DFT results

Ca5VO6 (C2/m), S substituting for O (site 1 of 2), 1 in 24 by DFT-PBEsol (remark: not the ground state) → theoretical widest gap near the Fermi level 0.317 eV, theoretical gap between filled and empty levels 0.317 eV
tetragonal COTi4(110) slab (#109), 7.4 Å film by DFT (r2SCAN) → work function 3.3 eV
monoclinic Au5Cu7 (#12), neutral copper vacancy (site 1 of 4), 36-atom cell, Cu-rich by DFT-PBEsol → formation energy 0.8 eV
TiPt2Al4 (R-3m), (10-11) surface, 10.9 Å film by PBEsol+DMFT → theoretical band gap 0.0 eV
orthorhombic AsB3P2 (#25), neutral arsenic on the boron site (site 3 of 4), 24-atom cell, from the pure elements by DFT-PBEsol (remark: doubtful) → formation energy 3.8 eV
monoclinic Mo6Nb2W(001) slab (#12), 9.8 Å film by DFT-PBEsol → density of states within about 0.2 eV of the Fermi level 0.826 states/eV per atom
tetragonal CaPd4Sn2(101) slab (#140), 5.8 Å film by DFT-PBEsol → theoretical band gap 0.0 eV
Zr3NbSe8 (R-3m), sheet, 1 layer by TM → work function 5.2 eV